RbAuBr4 (P21/c), at 300 K by r²SCAN+rVV10 → lattice thermal conductivity within one 100 nm grain (a) 0.24 W/(m K), lattice thermal conductivity within one 100 nm grain (b) 0.29 W/(m K), lattice thermal conductivity within one 100 nm grain (c) 0.28 W/(m K)